Simulation summary

Crystal; Space group; Functional; Result
orthorhombic Ca2MnSe3; Pnma, orthorhombic; DFT-r2SCAN; "mean Bader charge (Ca) 1.52 e; mean Bader charge (Mn) 1.06 e; mean Bader charge (Se) -1.37 e"
tetragonal AcRuPN; P4/nmm, tetragonal; DFT-r2SCAN; "mean Bader charge (Ac) 1.89 e; mean Bader charge (Ru) -0.28 e; mean Bader charge (P) 0.40 e; mean Bader charge (N) -2.02 e"
orthorhombic Ag4Au8Sb; Pmm2, orthorhombic; DFT-r2SCAN; "mean Bader charge (Ag) 0.25 e; mean Bader charge (Au) -0.15 e; mean Bader charge (Sb) 0.21 e"
Eu2Pt2O7 pyrochlore; -; DFT-r2SCAN; "mean Bader charge (Eu) 2.10 e; mean Bader charge (Pt) 1.64 e; mean Bader charge (O) -1.07 e"
tetragonal Sr5Ga2As; I4/mcm, tetragonal; DFT-r2SCAN; "mean Bader charge (Sr) 1.21 e; mean Bader charge (Ga) -1.80 e; mean Bader charge (As) -2.22 e"
trigonal PdGeIrO6; P-31c, trigonal; DFT-r2SCAN; "mean Bader charge (Pd) 1.42 e; mean Bader charge (Ge) 2.52 e; mean Bader charge (Ir) 2.01 e; mean Bader charge (O) -0.99 e"
monoclinic GdAu2(SO4)4; C2/m, monoclinic; DFT-r2SCAN; "mean Bader charge (Gd) 2.42 e; mean Bader charge (Au) 1.18 e; mean Bader charge (S) 4.08 e; mean Bader charge (O) -1.32 e"
hexagonal NbCoIr; P6_3/mmc, hexagonal; DFT-r2SCAN; "mean Bader charge (Nb) 1.41 e; mean Bader charge (Co) -0.28 e; mean Bader charge (Ir) -1.13 e"
orthorhombic TmMnO3 (thulium manganite); Pnma, orthorhombic; r2SCAN+U; "mean Bader charge (Tm) 2.21 e; mean Bader charge (Mn) 1.80 e; mean Bader charge (O) -1.34 e"
orthorhombic La2ZnSe; Cmcm, orthorhombic; r2SCAN+rVV10; "mean Bader charge (La) 1.35 e; mean Bader charge (Zn) -1.19 e; mean Bader charge (Se) -1.52 e"
orthorhombic ZnNiRhO4; Imma, orthorhombic; r2SCAN+U; "mean Bader charge (Zn) 1.34 e; mean Bader charge (Ni) 1.36 e; mean Bader charge (Rh) 1.56 e; mean Bader charge (O) -1.07 e"
orthorhombic Ni9AlB8; Cmcm, orthorhombic; DFT-r2SCAN; "mean Bader charge (Ni) 0.05 e; mean Bader charge (Al) 1.79 e; mean Bader charge (B) -0.28 e"
monoclinic WSb2O6; P2_1, monoclinic; DFT-r2SCAN; "mean Bader charge (W) 3.14 e; mean Bader charge (Sb) 2.03 e; mean Bader charge (O) -1.20 e"
gamma-CuMoO4; P-1; DFT-r2SCAN; "mean Bader charge (Cu) 1.30 e; mean Bader charge (Mo) 2.79 e; mean Bader charge (O) -1.02 e"
trigonal Hg4CdTe5; P3m1, trigonal; r2SCAN+rVV10; "mean Bader charge (Hg) 0.18 e; mean Bader charge (Cd) 0.60 e; mean Bader charge (Te) -0.26 e"
RaZn2P2; I4/mmm; DFT-r2SCAN; "mean Bader charge (Ra) 1.43 e; mean Bader charge (Zn) 0.62 e; mean Bader charge (P) -1.33 e"